Calculated properties

Formula, Space group, System, Functional, Remark, Result
B3 MgSe, -, -, MS1, -, V/N 27 Å^3/atom
RhPt3B4, C222, -, AM05, doubtful: it includes the strain energy of another functional's geometry, energy relative to the composition-weighted average of PtB and RhB in their I4/mmm forms -13.11 meV atom⁻¹
Sc4OSe3, Cmmm, on the lattice of Sc4CSe3, hybrid DFT (HSE06), "doubtful: the average over energy may be far from the value at the Fermi level itself, and can even change the other way", N(E) within ~0.2 eV of EF 0.254 states/eV per atom
Ti3Pt4, I4/mmm, -1.6% uniaxial strain along [100], hybrid DFT (HSE06), -, wavenumber of the lowest-lying optical phonon at the Brillouin zone centre (negative if imaginary) 66.39 cm-1
RuGe₂, "I4/mcm, no. 140", -, DFT (r2SCAN), -, V/N 16 Å^3/atom
TiCo₄Pt, "F4̄3m, no. 216", -, DFT (r2SCAN), doubtful, formation energy from the elements -0.3 eV per atom
B2 RuSi, -, -, HISS, -, N(E) within ~0.2 eV of EF 0.119 states/eV per atom
SrCa₂CuN, "P4/mmm, no. 123", -, hybrid DFT (HSE06), -, computed energy gap 0.0 eV
Ca2BiSb2, Immm, -, hybrid DFT (HSE06), without LO-TO splitting, maximum zone-center phonon frequency (no LO-TO splitting) 183 cm-1
Ag₂HgBr₂I₂, "P1, no. 1", -, DFT (r2SCAN), without LO-TO splitting, maximum zone-center phonon frequency (no LO-TO splitting) 143 cm-1
Fe₄Sn₃, "I4/mmm, no. 139", -, PET-OMat-S (machine-learned potential), -, formation energy from the elements 0.1 eV per atom
A15 V₃Si, -, -1% uniaxial strain along [110], PET-MAD-S 1.6 (machine-learned potential), -, wavenumber of the lowest-lying optical phonon at the Brillouin zone centre (negative if imaginary) 171.9 cm-1
SrMgCo₂Si₂, "P3̄m1, no. 164", -, HSEsol, -, magnetic moment 0.5 μ_B/atom
B8 AlAs, -, -1% uniaxial strain along [0001], BEEF-vdW, -, wavenumber of the lowest-lying optical phonon at the Brillouin zone centre (negative if imaginary) 154.5 cm-1
Ta₃W, "Immm, no. 71", -, WC, -, N(E) within ~0.2 eV of EF 0.947 states/eV per atom; Fermi velocity averaged over the Fermi surface 4.977 10⁵ m/s
BaNi₂Pb₂O₇, "I4/mmm, no. 139", -, DFT (PBEsol), not the ground state, N(E) within ~0.4 eV of EF 0.366 states/eV per atom; near-EF spin polarization 6.10 %; highest spin magnetic moment among all atomic sites 1.351 μB